Computed values

Within transition-state theory on optB88-vdW//r²SCAN+rVV10, the reaction Ru(chd)(CO)3 → Ru(chd)(CO)2* + CO (Ru(chd)(CO)3 = tricarbonyl(1,3-cyclohexadiene)ruthenium) on O-terminated TiN(111) with 1 ML O on the sites of the next N layer and H on 1/3 of the O atoms (0.93 nm² periodic slab, gas held at 10 Pa) (remark: r2SCAN+rVV10 missed its lab check on sticking probabilities) is found to have an Arrhenius activation energy of the surface reaction starting from the adsorbed state at 250 °C of 1.55 eV, a log10(k/s⁻¹) from the adsorbed state at 250 °C of -0.3, a log10(k_rev/s⁻¹) at 250 °C of 8.2 and a log10 γ (γ = reaction probability per collision) at 250 °C of -10.3.

Within LC-ωPBE-D3(BJ)/SMD//B3LYP-D4, aqueous Al–O bond breaking by the HF2⁻ ion in a silicate of aluminum modeled as the cluster [Al(OH)3-OSi(OH)3]⁻ (plus 3 explicit H2O, etchant conc. 1 M, route beginning with attachment of the incoming group to the metal) (remark: this method missed its lab check; the change with temperature is unreliable; continuum solvation is poor at so high a charge; the metal has fewer neighbors than in many solids, so may react far more easily than its film; the metal may hold too few waters; ωB97M-V's barriers on metals are below measured ones; forms with a further bridge, which can be much lower, were left out) is found to have a log10 of the pseudo-first-order Eyring rate constant per bond in s⁻¹ at 80 °C and 1 mol/L etchant of 5.1.

the gas-phase dissociative ionization e⁻ + CF3C≡CH → CF3⁺ + C2H + 2 e⁻ (parent molecule: 3,3,3-trifluoropropyne) was studied in ωB97M-V//ωB97X-D3(BJ), where its thermochemical onset at 0 K equals 14.43 eV.

the gas-phase dissociative electron attachment e⁻ + AlCl2(NEtMe) → AlCl2 + NEtMe⁻ was studied in r²SCAN-D4//ωB97X-D3(BJ) (remark: not checked against measurements), where its thermochemical onset at 0 K equals 3.15 eV.

An In atom (bonded to 6 O; 3.55 Å from the defect) at an O vacancy holding one H (charge +1; as H on metal; the missing O was bonded to 2 In and 1 Ga; nearest metals In at 1.8 Å, In at 2.0 Å, Ga at 2.8 Å, In at 3.6 Å and Ga at 3.7 Å) in amorphous ternary oxide containing indium and gallium in a mole ratio of 1 to 1 was studied in r2SCAN (remark: such values missed their lab check, which had only other elements; a learned potential made the glass; includes a lasting rearrangement of the glass), where its C_Q (e²qQ/h) of ¹¹⁵In equals -130 MHz and its quadrupolar asymmetry parameter η_Q equals 0.41.

The ligand transfer O* + TiF4 → O-TiF3* + F*, which hands F to a top Si atom (originally bonded to 4 O) on amorphous SiO2 with a free OH coverage of 1.4 per nm² (surface unit cell of 1.45 nm²) was studied in r²SCAN+rVV10 (remark: one patch of a glass that a learned potential made; the site is in a strained three-membered ring; the surface is metastable, as it has a lower form), where its new F–Si bond length in the product equals 1.58 Å and its new Ti–O bond length in the product equals 1.80 Å.

Within r²SCAN+rVV10, Ga-doped m-HfO2 (P21/c), 18.8 cat% Ga, with 4.69% compensating O vacancies (fully relaxed Hf26Ga6O61 supercell, one special quasi-random structure) is found to have an effective number of nearest neighbors of Ga of 4.9, an average bond length of Ga of 1.950 Å, an effective number of nearest neighbors of Hf of 6.4, an average bond length of Hf of 2.111 Å, an effective number of nearest neighbors of O of 3.2 and an average bond length of O of 2.080 Å.

Within r²SCAN with HSE06 band edges, O_{P} in cubic BP (dopant-favourable growth limit, (Δμ_O, Δμ_P) = (-4.06, -0.7) eV with respect to the elements) (remark: not checked against measurements) is found to have a formation energy in the +1 charge state with the Fermi level at the valence band maximum of 3.79 eV, a formation energy in the 0 charge state with the Fermi level at the valence band maximum of 4.54 eV and a defect formation energy at mid-gap of 4.54 eV.

AsH3 adsorbed on clean Si(100)-(2×2), primitive cell, buckled dimers (coverage 0.85 per nm², reacted: split into AsH2 (on Si) and H (on Si), 1 As-H bond opened) was studied in ωB97M-V//r²SCAN+rVV10 (remark: the same calculation in r2SCAN+rVV10 missed its lab check; other products may be lower), where its reactive adsorption energy from the gas (negative if exothermic) equals -2.13 eV.

An O atom (bonded to 2 In and 1 Zn; 3.62 Å from the defect) at interstitial H (charge -1; as a hydroxyl; nearest metals Zn at 2.3 Å, In at 2.6 Å, In at 2.7 Å, In at 2.8 Å and Ga at 2.9 Å) in amorphous InGaZnO4 of low density (4.75 g/cm³) was studied in r2SCAN (remark: not checked against measurements; a learned potential made the glass; metals trap two of the electrons, and in HSE06 such forms are almost never as stable as charge +1; includes a lasting rearrangement of the glass; without the cell's charged background, about 0.2 eV higher per unit of positive charge; with the core hole its sign may differ), where its ΔE_B(O 1s, initial state) with respect to the pristine-film O average equals -0.33 eV and its initial-state ΔBE(O 1s) vs. the same atom without the defect equals 0.00 eV.

Within harmonic transition-state theory on optB88-vdW//rev-vdW-DF2, SiICH2CHCH2* ⟶ SiCH2CHCH2* + I* at the Si-terminated (011) facet of RhSi (MnP structure type, lattice constants b < a < c) (remark: the same calculation in rev-vdW-DF2 missed its lab check on barriers) is found to have a decadic logarithm of the forward rate coefficient in s⁻¹ at 200 °C of 9.7, a decadic logarithm of the forward rate coefficient in s⁻¹ at 300 °C of 10.2, a decadic logarithm of the forward rate coefficient in s⁻¹ at 400 °C of 10.6 and a base-10 logarithm of the per-site reverse rate constant in s⁻¹ at 300 °C and unit coverages of 9.0.

the reaction AlCl3* → AlCl2* + Cl* on Al-terminated θ-CuAl2(001) precovered with 15.7 Al per nm² (1.46 nm² surface supercell) was studied in rev-vdW-DF2, where its stretched Al-Cl bond length in the TS geometry (bond breaking) equals 2.86 Å, its imaginary frequency of the transition state (magnitude, rigid slab) equals 87 1/cm, its q_ads(TS), net Bader charge equals -1.34 e and its ZPE correction to E_a,fwd equals -0.02 eV.

Within PBE0-D3(BJ)/SMD//B3LYP-D4 with no outer waters, [Cu(C3H4N2)(H2O)4]²⁺(aq) + C3H4N2(aq) ⇌ [Cu(C3H4N2)2(H2O)4]²⁺(aq) (ligand, in any protonation state: imidazole) (remark: the same calculation in ωB97M-V/SMD missed its lab check; the method's mean absolute error on like measurements is 8.8 log units) is found to have a log10 of the stability constant at 25 °C of 5.5.

Within r2SCAN, an In atom (neighbours O at 2.10, 2.10, 2.10, 2.13 and 2.22 Å; nearest metal Ga at 2.99 Å) in amorphous In-Ga-Zn oxide (In:Ga:Zn = 1:2:1) (defect-free, quenched sample 2) (remark: not checked against measurements; a learned potential made the glass) is found to have a ΔE_B(In 1s, initial state) with respect to the pristine-film In average of 0.12 eV.

Within PBEsol, the band of the Mo-N stretch of NH2 bonded to Mo (one mode per cell) at the reacting site after the step N-MoF5* + NH3 → N-MoF4(NH2)* + HF (earlier: MoF6 binds at N-H and loses F as HF; one surface proton had also moved) on (0001) surface of β-Si3N4 bearing 6.0 NH2 and 6.0 NH per square nanometer (1.5 nm² supercell) (remark: not checked against measurements; the product may have lower forms; less sure, as it couples to atoms that were held; rough, from few k-points) is found to have an in-plane infrared intensity I_x + I_y per cell of 31 km/mol.

Within r²SCAN+rVV10, a free-standing (01-12) film of 10 cation layers cut from α (corundum, R-3c) Al2O3 (indexed on a 4.8 × 4.8 × 13.0 Å cell, bare) (remark: not checked against measurements) is found to have an interlayer spacing between cation layers 1 and 2 (numbered from the surface, averaged over both faces) of 1.277 Å, an interlayer spacing between cation layers 2 and 3 (numbered from the surface, averaged over both faces) of 2.116 Å, an interlayer spacing between cation layers 3 and 4 (numbered from the surface, averaged over both faces) of 1.399 Å, an interlayer spacing between cation layers 4 and 5 (numbered from the surface, averaged over both faces) of 2.058 Å and an interlayer spacing between cation layers 5 and 6 (numbered from the surface, averaged over both faces) of 1.414 Å.